First-principles data

With r2SCAN+rVV10, we obtain for wurtzite GaN with Y on 25% of the cation sites (stress-free, one quasi-random Ga36Y12N48 cell, lowest unconstrained path found for polarization reversal in 48 formula units) (remark: not checked against measurements) an activation barrier for ferroelectric switching of 87.0 meV per formula unit.
With HSE06 on r2SCAN+rVV10 geometries, we obtain for w-AlN with 12.5% Ge and 4.17% compensating vacancies on the cation sublattice (0 GPa, one Al40Ge6N48 quasirandom supercell, lowest of the unconstrained ferroelectric switching paths found, 48 formula units) (remark: not checked against measurements) an activation barrier for ferroelectric switching of 80.1 meV per formula unit.
Calculations on Ce-alloyed polar Pca2₁ HfO2 with Ce on 6.25% of cation sites ((001) thin film, in-plane biaxial strain -1%, one Hf30Ce2O64 quasirandom supercell, homogeneous ferroelectric switching along the Pbcm path in which O²⁻ penetrates the cation planes) with HSE06 on r2SCAN+rVV10 geometries (remark: not checked against measurements) yield an activation barrier for ferroelectric switching of 182.0 meV per formula unit.
Calculations on polar orthorhombic (Pca21) ZrO2 (film orientation (001), biaxial strain -3%, switching mode uniform, path with polar and spacer layers exchanged) with DFT (LDA) (remark: not checked against measurements) yield an activation barrier for ferroelectric switching of 39.1 meV per formula unit and a switched charge density along c divided by two (P_s) of 64.9 μC/cm².